Computed values

PBEsol ΔSCF on r²SCAN+rVV10 geometries predicts that a surface Hf atom (bonded to 6 O, and to F of the adsorbate; 1.8 Å below the adsorbate-free surface's top heavy atom; one of 2 alike) beside reacted XeF2 (split into Xe (with no bond to the surface) and 2 × F (on Hf)) on hydroxylated m-HfO<sub>2</sub>(-111) with 2.3 terminal OH, 2.3 bridging OH and 2.3 H<sub>2</sub>O per nm² (coverage 0.76 per nm²) (remark: its lab check passed, but had no case like this; other products may be lower; less sure for a transition metal in a compound) has a ΔE<sub>B</sub>(Hf 4f7/2) relative to the substrate line of 0.18 eV.